* interface between α-FeSi2 and ZnTe(001): r2SCAN with HSE06 band edges (remark: this method failed a lab check: a barrier's change between two contacts on one III–V crystal; this method failed a lab check: a barrier's change between two nitrides or other such compounds on Si or Ge) n-type Schottky barrier 1.19 eV, p-type Schottky barrier 0.768 eV
* hexagonal TaSi2(10-10)/cubic TbNiSb(100) Schottky contact: r2SCAN+rVV10 with HSE06 band edges (remark: this method failed a lab check: a barrier's change between two metals on one substrate; 4f levels left out) n-type Schottky barrier 0.145 eV, p-type Schottky barrier 0.302 eV
* Ti4SiN3 (space group P63/mmc): r2SCAN formation enthalpy -1.62 eV/atom
* cubic BaF2(111)/hexagonal Al5C3N(0001) interface: r2SCAN+rVV10 with HSE06 band edges valence band lineup (BaF2 measured from Al5C3N) -5.46 eV, conduction band lineup (BaF2 measured from Al5C3N) 1.08 eV
* 1L-ZrS2/1L-MgAl2S4: r2SCAN+rVV10 Eb 12.9 meV Å⁻², interface spacing 3.37 Å, interface dipole (ID) 0.112 eV
* cubic SrTiO3(110)/rhombohedral KErS2(10-14) interface: r2SCAN+rVV10 with HSE06 band edges (remark: 4f levels left out) valence band lineup (SrTiO3 measured from KErS2) -2.04 eV, conduction band lineup (SrTiO3 measured from KErS2) -1.91 eV
* I-43d Sc4C3(100) on P4/mmm K2PtCl4(001): r2SCAN+rVV10 with HSE06 band edges valence band lineup (Sc4C3 measured from K2PtCl4) 2.95 eV, conduction band lineup (Sc4C3 measured from K2PtCl4) 0.848 eV
* hexagonal Ti(0001)/cubic CaF2(111) interface: r2SCAN+rVV10 shortest nearest-neighbour distance across the interface 2.11 Å, dipole-induced potential shift at the interface 2.42 eV
* NaSbO3/PbGeO3 on CaTiO3(001): a dielectric-dependent hybrid+SOC (remark: this method failed a lab check: barrier for electrons) conduction band lineup (PbGeO3 measured from NaSbO3) -1.22 eV
* cubic Si(110)/monoclinic In6S7(101) interface: r2SCAN+rVV10 with HSE06 band edges valence band lineup (Si measured from In6S7) -0.0692 eV, conduction band lineup (Si measured from In6S7) 0.341 eV
* hexagonal VB2(10-12)/cubic TiN(100) interface: r2SCAN+rVV10 ideal work of separation 3.49 J m⁻², shortest nearest-neighbour distance across the interface 1.97 Å, interfacial contact potential 1.05 eV
* cubic SrO(100)/hexagonal SrIn2P2(0001) interface: r2SCAN+rVV10 with HSE06 band edges valence band lineup (SrO measured from SrIn2P2) -2.83 eV, conduction band lineup (SrO measured from SrIn2P2) 0.947 eV
* cubic KCl(100)/tetragonal SrS2(112) interface, coincidence cell 2: r2SCAN+rVV10 ideal work of separation 0.413 J m⁻², shortest nearest-neighbour distance across the interface 2.95 Å, dipole-induced potential shift at the interface -0.628 eV
* amorphous HfSiO4 covered by Y: r2SCAN (remark: a learned potential made the glass) vacuum work function of the electrode cleaved from the insulator 2.89 eV
* cubic SrO(100)/cubic LaN(100) interface: r2SCAN+rVV10 ideal work of separation 1.55 J m⁻², shortest nearest-neighbour distance across the interface 2.61 Å, dipole-induced potential shift at the interface -0.888 eV
* tetragonal Nb5Si3(100)/cubic BaS(100) interface: r2SCAN+rVV10 shortest nearest-neighbour distance across the interface 2.51 Å
* tetragonal GeO2(100)/monoclinic ZrO2(110) interface: r2SCAN+rVV10 ideal work of separation 0.870 J m⁻², shortest nearest-neighbour distance across the interface 1.81 Å, dipole-induced potential shift at the interface 1.99 eV
* hexagonal Ti(0001)/rhombohedral InSe(0001) interface: r2SCAN+rVV10 shortest nearest-neighbour distance across the interface 2.45 Å, dipole-induced potential shift at the interface -0.725 eV
* hexagonal Ru(10-10)/cubic SrTiO3(100) Schottky contact: r2SCAN+rVV10 with HSE06 band edges (remark: this method failed a lab check: a barrier's change between two metals on one substrate) n-type Schottky barrier 0.648 eV, p-type Schottky barrier 2.69 eV; vs observed: Ru on SrTiO3: Schottky barrier for electrons 1.5 eV (film, approximate, internal photoemission)
* Fm-3m Co(110) on Fm-3m Ni(110), fit 3: r2SCAN+rVV10 ideal work of separation 5.99 J m⁻², shortest nearest-neighbour distance across the interface 2.45 Å, interfacial contact potential 0.322 eV
* Mn5Co4B2 (space group I41/amd): r2SCAN formation enthalpy -0.24 eV/atom
* amorphous Al2O3 covered by IrTa: r2SCAN (remark: a learned potential made the glass; this method failed a lab check: effective work function on HfO₂) effective work function (EWF) 4.09 eV
* In0.4375Ga0.5625As/In0.3125Al0.6875As on In0.25Al0.75As(001): HSE06+SOC conduction band lineup (In0.3125Al0.6875As measured from In0.4375Ga0.5625As) 0.767 eV, valence band lineup (In0.4375Ga0.5625As measured from In0.3125Al0.6875As) 0.388 eV, computed energy gap of In0.4375Ga0.5625As 0.743 eV, computed energy gap of In0.3125Al0.6875As 1.90 eV
* ErSi on BP(001): r2SCAN with HSE06 band edges (remark: this method failed a lab check: a barrier's change between two contacts on one III–V crystal; this method failed a lab check: a barrier's change between two nitrides or other such compounds on Si or Ge; 4f levels left out) n-type Schottky barrier 0.868 eV, p-type Schottky barrier 1.08 eV